Simulation summary

According to r2SCAN, CuZn13 (space group C2/m, no. 12) has an energy of formation of 0.00 eV/atom.
At the r²SCAN + SOC level, Bi2(SO4)3 (space group C2/c) shows a valence spin splitting of 0.00 meV, a valence spin splitting coefficient α of 0.00 eV Å, a conduction spin splitting of 0.00 meV and a conduction spin splitting coefficient α of 0.00 eV Å.
At the r2SCAN level, NdMg2Ag (space group Fm-3m, no. 225) shows an interband ε2 (3 eV) of 7.4 and an interband ε2 (5 eV) of 8.4.
According to r²SCAN+rVV10 shifted to the HSE06 gap, BaCu2Te2 (space group Pnma) has a computed onset above band gap of 0.34 eV, an onset of direct absorption at 10 per μm of 2.34 eV, a direct absorption at 589 nm of 6.9 per μm and an efficiency of an ideal solar cell 0.5 μm thick by direct absorption of 23.6 %.
At the r2SCAN level, La3Y2In3 (space group Immm) shows a unscreened plasma energy of free electrons of 2.54 eV, a least unscreened plasma energy over polarisations of 1.62 eV, a lowest plasmon of 11.63 eV, a plasmonic quality −ε1/ε2 at 633 nm of 0.15, a sunlight absorbed by an opaque piece of 42 % and a daylight through a 10 nm film of 23 %.
According to r2SCAN, Ca8AuGa2 (space group C2/m, no. 12) has an elastic constant (C44) of 25.2 GPa, an elastic constant (C55) of 11.6 GPa, an elastic constant (C66) of 24.4 GPa, an elastic constant (C15) of -5.8 GPa, an elastic constant (C25) of -0.2 GPa and an elastic constant (C35) of -2.2 GPa.
At the r2SCAN level, LaMg9Ga3 (space group C2/m, no. 12) shows an electrons per atom (filled shells, Ga 4p) of 3.3 and a band centre from the Fermi level (filled shells, Ga 4p) of -2.80 eV.
According to r²SCAN+U, Mn2AsO6 (space group P4_2/mnm, no. 136) has a states at the Fermi level of 0.15 per eV per atom.
According to r²SCAN+U, Li2Co(SO4)2 (space group P2_1/c, no. 14) has a quadrupole coupling size (Co) of 88.7 MHz, a highest NQR line (Co) of 17.8 MHz, a field gradient Vzz (S) of -0.75 ×10²¹ V/m², a field gradient's asymmetry (S) of 0.55, a quadrupole coupling size (S) of 1.26 MHz and a highest NQR line (S) of 0.662 MHz.
According to r2SCAN, La2Rh2Ga (space group Cmce) has a field gradient Vzz (Ga) of 8.69 ×10²¹ V/m², a field gradient's asymmetry (Ga) of 0.72, a quadrupole coupling size (Ga) of 35.9 MHz and a highest NQR line (Ga) of 19.5 MHz.
At the r2SCAN level, Ti2CrCoPt2Al2 (space group P-4m2, no. 115) shows a volume of 13.9 Å³/atom.
At the r2SCAN level, TlInAs2O7 (space group P-1, no. 2) shows a volume of 15.6 Å³/atom.
At the r2SCAN level, SrAu2In (space group R-3m, no. 166) shows a resistivity times mean free path along worst axis of 22.3 ×10⁻¹⁶ Ω m².
According to r2SCAN, Pd7SnSi2 (space group I4/mmm, no. 139) has a states at the Fermi level of 0.30 per eV per atom.
According to r²SCAN+rVV10, AgSb4Te7 (space group P-3m1) has a colour CIELAB (L*) of 85, a colour CIELAB (a*) of 1, a colour CIELAB (b*) of -3 and a colour CIELAB (C*) of 3.
According to r²SCAN+rVV10 shifted to the HSE06 gap, C2H5ClCuO4 (space group P21/c) has a refractive index at long wavelengths of 1.65, an electronic permittivity of 2.71, a refractive index at 589 nm of 1.67, a birefringence at long wavelengths of 0.164, a birefringence at 589 nm of 0.179 and a Abbe number of 38.